Simulation summary

[r2SCAN+rVV10] amorphous HfO2 with 6.7 OH per nm², reaction O-H* + HfCl4 → O-HfCl3* + HCl at a full inhibitor layer of butyltrihydroxysilane (bound by Si(nBu)(OH)3 + OH* → SiC4H11O3* + H2O; 4.2 per nm²), 1.19 nm² cell (remark: an unconfirmed saddle; one patch of a glass that a learned potential made; other bonds change too; the reference layer relaxed to a lower form): reacting H–Cl bond distance at the saddle point = 1.31 Å, reacting Hf–O bond distance at the saddle point = 2.11 Å, d(O–H)_TS, shortest of 3 reacting pairs = 0.97 Å, longest reacting O–H bond distance in the transition-state structure, of 3 = 3.19 Å, reacting Hf–Cl bond distance at the saddle point = 3.34 Å